First-principles data

Pt3PdS8 in R-3m, no. 166 | HLE17 | electron band mass: 0.47 m₀
Mo4S5Se2Te in Pm | SCAN+rVV10 (remark: doubtful) | electron band mass: 0.62 m₀
YAlN2 in P4/mmm, no. 123 | DFT (r2SCAN) | electron band mass: 0.13 m₀
Sr4PbS5 in I4/mmm, no. 139 | r2SCAN+rVV10 | electron band mass: 0.23 m₀
MgSnPb3Se5 in Cm | DFT-PBEsol (remark: doubtful: the gap is so narrow that the bands may be inverted) | electron band mass: 0.19 m₀
CaS2O6 in R3, no. 146 | OFR2 | electron band mass: 0.94 m₀
ordered IrAsTe0.75Se0.25 in R3, no. 146 | DFT (r2SCAN) | electron band mass: 0.37 m₀
AuCNS in C2/c, no. 15 | DFT-PBEsol | electron band mass: 0.46 m₀